Calculations on gaseous Si(iBu)Cl2 (name: dichloro(isobutyl)silicon) with ωB97M-V without VV10//ωB97X-D3(BJ) (remark: not checked against measurements) yield a mean static electronic polarizability of 16.0 Å³.
With ωB97M-V without VV10//ωB97X-D3(BJ), we obtain for gaseous SiCl2(SH) (name: dichloro(sulfanyl)silicon) (remark: not checked against measurements) a mean static electronic polarizability of 11.7 Å³.
With ωB97M-V without VV10//ωB97X-D3(BJ), we obtain for gaseous GeMeBr2 (name: dibromo(methyl)germanium) (remark: not checked against measurements) a mean static electronic polarizability of 13.7 Å³.
With ωB97M-V without VV10//ωB97X-D3(BJ), we obtain for gaseous TaCl4 (name: tantalum tetrachloride) (remark: not checked against measurements) a mean static electronic polarizability of 14.7 Å³.
With ωB97M-V without VV10//ωB97X-D3(BJ), we obtain for gaseous Si(nPr)(OMe)3 (name: trimethoxy(propyl)silane) (remark: not checked against measurements) a mean static electronic polarizability of 16.4 Å³.
With ωB97M-V without VV10//ωB97X-D3(BJ), we obtain for gaseous Ta(NMe2)3 (name: tris(dimethylamido)tantalum) (remark: not checked against measurements) a mean static electronic polarizability of 25.3 Å³.
Calculations on gaseous InI2 (name: indium diiodide) with ωB97M-V without VV10//ωB97X-D3(BJ) (remark: not checked against measurements) yield a mean static electronic polarizability of 17.9 Å³.
With ωB97M-V without VV10//ωB97X-D3(BJ), we obtain for gaseous MoOBr3 (name: tribromooxomolybdenum) (remark: not checked against measurements) a mean static electronic polarizability of 16.6 Å³.
Calculations on gaseous Si(O)H (name: hydridooxosilicon) with ωB97M-V without VV10//ωB97X-D3(BJ) (remark: not checked against measurements) yield a mean static electronic polarizability of 4.96 Å³.
With ωB97M-V without VV10//ωB97X-D3(BJ), we obtain for gaseous IrCl(PF3)2 (name: chlorobis(trifluorophosphine)iridium) (remark: not checked against measurements) a mean static electronic polarizability of 14.6 Å³.
Calculations on gaseous CdCl2 (name: cadmium dichloride) with ωB97M-V without VV10//ωB97X-D3(BJ) (remark: not checked against measurements) yield a mean static electronic polarizability of 8.57 Å³.
With ωB97M-V without VV10//ωB97X-D3(BJ), we obtain for gaseous WBr4 (name: tungsten tetrabromide) (remark: not checked against measurements) a mean static electronic polarizability of 20.2 Å³.
With ωB97M-V without VV10//ωB97X-D3(BJ), we obtain for gaseous Si(OMe)3(OPh) (name: trimethoxy(phenoxy)silane) (remark: not checked against measurements) a mean static electronic polarizability of 21.4 Å³.
Calculations on gaseous PCl2(OiPr) (name: dichloro(isopropoxy)phosphine) with ωB97M-V without VV10//ωB97X-D3(BJ) (remark: not checked against measurements) yield a mean static electronic polarizability of 14.2 Å³.
With ωB97M-V without VV10//ωB97X-D3(BJ), we obtain for gaseous ZnMe(NEtMe) (name: (ethylmethylamido)(methyl)zinc) (remark: not checked against measurements) a mean static electronic polarizability of 13.0 Å³.
Calculations on gaseous Nb(OH) (name: hydroxoniobium) with ωB97M-V without VV10//ωB97X-D3(BJ) (remark: not checked against measurements) yield a mean static electronic polarizability of 13.3 Å³.
Calculations on gaseous AsMe3 (name: trimethylarsine) with ωB97M-V without VV10//ωB97X-D3(BJ) (remark: not checked against measurements) yield a mean static electronic polarizability of 11.0 Å³.
Calculations on gaseous OsH2 (name: osmium dihydride) with ωB97M-V without VV10//ωB97X-D3(BJ) (remark: not checked against measurements) yield a mean static electronic polarizability of 6.65 Å³.
With ωB97M-V without VV10//ωB97X-D3(BJ), we obtain for gaseous SeF4 (name: selenium tetrafluoride) (remark: not checked against measurements) a mean static electronic polarizability of 4.92 Å³.
Calculations on gaseous OsS3 (name: osmium trisulfide) with ωB97M-V without VV10//ωB97X-D3(BJ) (remark: not checked against measurements) yield a mean static electronic polarizability of 15.5 Å³.
With ωB97M-V without VV10//ωB97X-D3(BJ), we obtain for gaseous Ir(hfac)(C2H4) (name: (ethylene)(hexafluoroacetylacetonato)iridium) (remark: not checked against measurements) a mean static electronic polarizability of 20.8 Å³.
With ωB97M-V without VV10//ωB97X-D3(BJ), we obtain for gaseous SnMe3(CF3) (name: trimethyl(trifluoromethyl)tin) (remark: not checked against measurements) a mean static electronic polarizability of 13.8 Å³.
Calculations on gaseous CCl3I (name: trichloroiodomethane) with ωB97M-V without VV10//ωB97X-D3(BJ) (remark: not checked against measurements) yield a mean static electronic polarizability of 13.3 Å³.
Calculations on gaseous GaMe2(SiMe3) (name: dimethyl(trimethylsilyl)gallium) with ωB97M-V without VV10//ωB97X-D3(BJ) (remark: not checked against measurements) yield a mean static electronic polarizability of 18.5 Å³.
With ωB97M-V without VV10//ωB97X-D3(BJ), we obtain for gaseous IrO2 (name: iridium dioxide) (remark: not checked against measurements) a mean static electronic polarizability of 6.06 Å³.
With ωB97M-V without VV10//ωB97X-D3(BJ), we obtain for gaseous BFI2 (name: fluorodiiodoborane) (remark: not checked against measurements) a mean static electronic polarizability of 12.4 Å³.
With ωB97M-V without VV10//ωB97X-D3(BJ), we obtain for gaseous InMe2(SiMe3) (name: dimethyl(trimethylsilyl)indium) (remark: not checked against measurements) a mean static electronic polarizability of 20.0 Å³.
With ωB97M-V without VV10//ωB97X-D3(BJ), we obtain for gaseous Si(allyl)Me3 (name: (allyl)trimethylsilane) (remark: not checked against measurements) a mean static electronic polarizability of 15.3 Å³.
With ωB97M-V without VV10//ωB97X-D3(BJ), we obtain for gaseous SnF2Cl2 (name: dichlorodifluorotin) (remark: not checked against measurements) a mean static electronic polarizability of 9.27 Å³.
With ωB97M-V without VV10//ωB97X-D3(BJ), we obtain for gaseous WF3(NH2) (name: amidotrifluorotungsten) (remark: not checked against measurements) a mean static electronic polarizability of 8.08 Å³.
With ωB97M-V without VV10//ωB97X-D3(BJ), we obtain for gaseous AsCl2(NCO) (name: dichloro(isocyanato)arsine) (remark: not checked against measurements) a mean static electronic polarizability of 11.7 Å³.
Calculations on gaseous NiCl (name: nickel monochloride) with ωB97M-V without VV10//ωB97X-D3(BJ) (remark: not checked against measurements; an electronic state is unsure) yield a mean static electronic polarizability of 6.28 Å³.